First-principles data

Formula  System  Functional  Remark  ¹¹⁵In C_Q [MHz]  EFG asymmetry parameter η
amorphous InGaZnO$_{4}$ with a low mass density of 4.75 g cm⁻³  In atom (neighbours O at 2.07, 2.10, 2.10 and 2.44 Å; H at 1.80 Å; nearest metal Ga at 3.05 Å; 1.8 Å from the defect) at interstitial H (charge -1; as H on metal; nearest metals In at 1.8 Å, Ga at 3.0 Å, Ga at 3.0 Å, In at 3.0 Å and Zn at 3.1 Å)  HSE06 on r2SCAN geometries  such values missed their lab check, which had only other elements; a learned potential made the glass; usually not the lowest form at this charge  299  0.35